Computed values

According to SevenNet-l3i5 (machine-learned potential), substitutional Si on the C site (Si_C) (next to 4 Hf and 2 Nb) in orthorhombic Hf3NbC4 (space group Cmmm) (1 in 16) has a ΔE_sub of 2.34 eV.
At the r2SCAN+rVV10 level, S substituting for N (site 5 of 6) in Zn3Al2Zr3N8 (space group Cm) (1 in 16) shows a ΔE_sub of -0.56 eV.
According to r2SCAN+D3(BJ)-ATM, substitutional Zr on the Hf site (Zr_Hf) (site 3 of 3) in trigonal Hf5TaC4N2 (space group P-3m1) (1 in 15) has a ΔE_sub of 0.03 eV.
At the HSE06 hybrid DFT level, substitutional Mg on the Ru site (Mg_Ru) (site 1 of 3) in tetragonal Ru2Ge3 (1 in 16) (remark: doubtful: it includes the strain energy of another functional's geometry) shows a ΔE_sub of 3.69 eV.
At the DFT (PBEsol) level, Ge substituting for Sn in ZnIn2SnO6 (space group R3) (1 in 7) shows a ΔE_sub of 0.00 eV.
According to HSE06 hybrid DFT, substitutional Si on the Sb site (Si_Sb) (site 1 of 2) in tetragonal CsRbCd2Sb2 (space group P4mm) (1 in 8) (remark: doubtful: it includes the strain energy of another functional's geometry) has a ΔE_sub of 2.02 eV.
According to DFT (PBEsol), substitutional Sc on the Ca site (Sc_Ca) in trigonal Ca3AuSn3Ge2 (space group P31m) (1 in 9) has a ΔE_sub of 0.45 eV.
At the r2SCAN+SOC level, substitutional Au on the Cu site (Au_Cu) in tetragonal Ir4Cu (space group I4/m) (1 in 8) (remark: doubtful: it includes the strain energy of another functional's geometry) shows a ΔE_sub of 1.05 eV.